{"formula": "Mo4TeSeS6", "case": "sheet", "xc": "GGA-PBE", "remark": "doubtful", "ionization energy [eV]": 5.39}
{"formula": "InBiSb2Se2Te4", "sg": "Pm", "xc": "PET-MAD-S 1.6+D3(BJ) (machine-learned potential)", "bulk modulus [GPa]": 30}
{"formula": "PdNi", "sg": "R-3m", "case": "(10-10) surface, 6.1 Å film", "xc": "DFT-LDA", "density of states within about 0.2 eV of the Fermi level [states/eV per atom]": 1.655, "spin polarisation near the Fermi level [%]": -71.67, "largest spin moment on one atom [μB]": 0.882}
{"formula": "Bi4Sb2Te3S6", "case": "isolated sheet", "xc": "HSE06@PBE", "remark": "doubtful", "electron affinity [eV]": 4.60}